Q: What does r2SCAN+rVV10 give for tetragonal (P42/nmc) ZrO2 with Si on 12.5% of the cation sites, with the dopants filling adjacent cation planes in turn, normal to the polar phase's c axis (stress-free, Zr28Si4O64 cell)?
A: The mean Bader charge of Si is 3.31 e, the mean Bader charge of Zr is 2.70 e and the mean Bader charge of O is -1.39 e.

Task: estimate the r2SCAN+rVV10 result for polar orthorhombic (Pca21) Hf₀.₅Zr₀.₅O₂ with Si on 6.25% of the cation sites (coherent with the (111) plane of the polar phase at 0% biaxial strain, in its own most stable orientation, one SQS supercell (Hf₁₅Zr₁₅Si₂O₆₄)).
Answer: mean Bader charge of Si 3.30 e, mean Bader charge of Hf 2.73 e, mean Bader charge of Zr 2.69 e and mean Bader charge of O -1.37 e

Q: What does r2SCAN+rVV10 give for ZrO₂:Si (6.25 cat%) in the monoclinic P21/c phase (relaxed lattice parameters and positions (zero stress), one Zr₃₀Si₂O₆₄ SQS, no configurational averaging)?
A: The mean Bader charge of Si is 3.29 e, the mean Bader charge of Zr is 2.68 e and the mean Bader charge of O is -1.36 e.

Task: estimate the r2SCAN+rVV10 result for polar orthorhombic (Pca21) HfO₂ with Si on 3.12% of the cation sites (relaxed lattice parameters and positions (zero stress), one Hf₃₁SiO₆₄ SQS, no configurational averaging).
Answer: mean Bader charge of Si 3.29 e, mean Bader charge of Hf 2.73 e and mean Bader charge of O -1.37 e

Q: What does r2SCAN+rVV10 give for HfO₂:Si (6.25 cat%) in the monoclinic P21/c phase (coherent with the (111) plane of the polar phase at -2% biaxial strain, in its own most stable orientation, one SQS supercell (Hf₃₀Si₂O₆₄)) (remark: the monoclinic phase is strongly distorted)?
A: The mean Bader charge of Si is 3.31 e, the mean Bader charge of Hf is 2.73 e and the mean Bader charge of O is -1.38 e.

Q: What does r2SCAN+rVV10 give for ZrO₂:Si (6.25 cat%) in the monoclinic P21/c phase (coherent with the (001) plane of the polar phase at -3% biaxial strain, in its own most stable orientation, one SQS supercell (Zr₃₀Si₂O₆₄))?
A: The mean Bader charge of Si is 3.30 e, the mean Bader charge of Zr is 2.67 e and the mean Bader charge of O is -1.36 e.

Q: What does r2SCAN+rVV10 give for tetragonal (P42/nmc) ZrO₂ co-doped with 6.25 at.% Si and 6.25 at.% Ti (cation basis) (relaxed lattice parameters and positions (zero stress), one Zr₂₈Si₂Ti₂O₆₄ SQS, no configurational averaging) (remark: the tetragonal cell is distorted, and is tetragonal only on average)?
A: The mean Bader charge of Si is 3.31 e, the mean Bader charge of Zr is 2.70 e, the mean Bader charge of Ti is 2.37 e and the mean Bader charge of O is -1.36 e.

Task: estimate the r2SCAN+rVV10 result for tetragonal (P42/nmc) HfO2 with Si on 3.12% of the cation sites and Ti on 3.12% of the cation sites (stress-free, one quasi-random Hf30SiTiO64 cell) (remark: the tetragonal cell is distorted, and is tetragonal only on average).
Answer: mean Bader charge of Si 3.31 e, mean Bader charge of Hf 2.74 e, mean Bader charge of Ti 2.35 e and mean Bader charge of O -1.37 e